diffusion Monte Carlo on cohesion (with LDA's fixed nodes) predicts that Rb3ScCl6 (space group Fm-3m) has a DMC atomization energy per atom of 3.785 eV/atom.
r²SCAN gives LaIr2O6 (10-11) (space group P-31m) a surface energy per unit area of 1.13 J/m^2.
r2SCAN+rVV10 predicts that the (110) surface of Tl4SeI2 (space group Pbam) has a surface energy per unit area of 0.22 J/m^2.
r²SCAN gives Li3TbBi2 (space group P-3m1) (remark: 4f moments left out) a magnetic moment of 0.00 μ_B/atom.
r²SCAN predicts that Fe7Ni5 (space group C2/m) has an average volume per atom of 11.3 Å³/atom.
r²SCAN predicts that C15 ScCo2 has a magnetic moment of 0.70 μ_B/atom.
r²SCAN gives rock-salt lead polonide a magnetic moment of 0.00 μ_B/atom.
the RPA on formation and cohesion (on r2SCAN's orbitals) gives Y3GaS6 (space group Cmc21) a cohesive energy E_coh from ACFDT-RPA of 5.23 eV/atom and a RPA-calculated E_form of -2.04 eV/atom.
r²SCAN gives KH2PO3S (space group Cm) a formation enthalpy of -1.63 eV/atom.
AMSET (on r2SCAN's bands) gives Sm2O2Se (space group P-3m1) a μn in the cell of 38.9 cm² V⁻¹ s⁻¹ and a hole mobility μp in the solar cell of 29.5 cm² V⁻¹ s⁻¹.
r2SCAN+rVV10 gives RbSrI3 (space group Cmcm) a shear modulus of elasticity of 7 GPa and an E of 18 GPa.
r2SCAN+U predicts that Mg3FeO4 (space group I4/mcm) has an average volume per atom of 9.6 Å³/atom.
HSEsol gives Sr3Mg2Al9 (space group Immm) a calculated density of 2.94 g/cm^3 and a formation energy with respect to competing phases of 24 meV atom⁻¹.
r²SCAN predicts that Ca3MgFe2(CO3)6 (space group P-3) has an average volume per atom of 10.8 Å³/atom.
r²SCAN predicts that the (11-20) surface of Ti2Co3Sn2 (space group R3m) has a work function Φ of 4.31 eV.
HSE gives Li3V5O8 (space group R-3m) a computed electronic band gap of 1.27 eV.